Simulation summary

With RPBE, we obtain for Si diffusion in fcc Al along the Σ3 (112) symmetric tilt grain boundary with tilt axis [1-10] (remark: the same calculation in r2SCAN missed its lab check) a segregation energy, E_seg, with respect to the most stable bulk site in Al (negative for attraction) of -0.16 eV.